DFT results

Within PBEsol+SOC, Zr2Hf3Sc (space group P-62m, hexagonal) is found to have a calculated energy gap of 0.00 eV.